DFT results

Within r²SCAN, Cu at an interstitial site in YTa2N4 (yttrium tantalum nitride) (#63) is found to have a binding energy of one added Cu atom of -2.48 eV, a volume that one added Cu atom takes up of 9.1 Å³ and a change of the cell's net moment with one Cu atom added of 0.00 μB.

Cu at an interstitial site in Gd2WO6 (gadolinium tungsten oxide) (#19) was studied in r²SCAN, where its binding energy of one added Cu atom equals -2.65 eV, its volume that one added Cu atom takes up equals 6.4 Å³ and its change of the cell's net moment with one Cu atom added equals 1 μB.

Cu at an interstitial site in inverse spinel zinc orthostannate (#74) was studied in r²SCAN (remark: may include the filling of a band), where its binding energy of one added Cu atom equals -2.77 eV.

The Cu self-interstitial in copper manganese arsenide (#62) was studied in r²SCAN (remark: may include the filling of a band), where its binding energy of one added Cu atom equals -2.04 eV.

Interstitial Cu in Nb3Al2C (P4132) was studied in r²SCAN, where its binding energy of one added Cu atom equals -3.44 eV, its volume that one added Cu atom takes up equals 14.3 Å³ and its change of the cell's net moment with one Cu atom added equals 0.00 μB.

Cu at an interstitial site in ordered Cd0.6Zn0.4Te0.2Se0.8 (#44) was studied in r²SCAN+rVV10 (remark: may include the filling of a band), where its binding energy of one added Cu atom equals -2.02 eV.

Within r²SCAN, Cu at an interstitial site in magnesium heptaboride (#74) (remark: may include the filling of a band) is found to have a binding energy of one added Cu atom of -2.87 eV.

Within r²SCAN+rVV10, Cu at an interstitial site in Hf2Te3 (hafnium telluride) (#148) is found to have a binding energy of one added Cu atom of -1.16 eV, a volume that one added Cu atom takes up of 8.2 Å³ and a change of the cell's net moment with one Cu atom added of 0.00 μB.